Compound & Case & Method & Remark & Result \\
\hline
zero-bias MIM junction of FE Hf0.5Zr0.5O2(111) (Pca2_1) with Ru(0001) on both sides & 6 cation planes thick, ordered alloy, hcp Ru strained to fit the film, abrupt single-domain model, polarization counted from cubic fluorite, with Zn in place of all the outermost cations and 1 O removed for each outermost cation at its top interface & PBEsol on r2SCAN+rVV10 geometries & not checked against measurements & ΔΦBn (mean of top and bottom interfaces, up minus down polarization) -0.20 eV; ΔE (Pup state minus P_down state) -0.38 J/m2 \\
a shorted capacitor of polar (Pca21) ZrO2 (001) between W(110) electrodes & 8 cation planes thick, bcc W strained to fit the film, abrupt single-domain model, polarization counted from cubic fluorite, with 1/2 O added for each outermost cation at its top interface & RPBE on r2SCAN+rVV10 geometries & not checked against measurements & ΔΦBn (mean of top and bottom interfaces, up minus down polarization) -0.29 eV; ΔE (Pup state minus P_down state) 0.00 J/m2 \\
TiN/Al0.67Sc0.33N/TiN stack in short circuit ((0001)-oriented wurtzite film, Ti-terminated (111) electrodes) & 8 cation planes thick, ordered alloy with zigzag chains of the rarer cation, rock-salt TiN strained to fit the film, abrupt single-domain model, with W in place of the metal of the electrode's first plane at its top interface & r2SCAN+rVV10 & not checked against measurements; the electrode is strained by up to 5.6%; an electrode reconstructed & ΔΦBn (mean of top and bottom interfaces, up minus down polarization) -0.16 eV; ΔE (Pup state minus P_down state) -1.03 J/m2; top-contact voltage for zero energy difference between opposite polarizations, to linear order 0.45 V \\